r²SCAN run on Mg4RhNi in I422 finished: computed band gap = 0.00 eV
HSE run on Cu2HgI4 (copper tetraiodomercurate) in P-42m, #111, bromine-on-iodine substitution, on 1 of 16 sublattice sites (remark: doubtful: it includes the strain energy of another functional's geometry) finished: substitution energy = -0.17 eV
HSE run on hexagonal LaH3O3(0001) surface, 7.6 Å thick film finished: ionization energy = 6.62 eV
r2SCAN+rVV10 run on CrNi4(101) surface in I4/m, #87, 8.7 Å thick film finished: work function = 4.76 eV